Calculated properties

Zr3Cu4Si2 (P-62m), on the lattice of Zr3Cu4Ge2 by DFT (r2SCAN) → density of states N(E) averaged over approximately E$_{F}$ ± 0.2 eV 0.366 states/eV per atom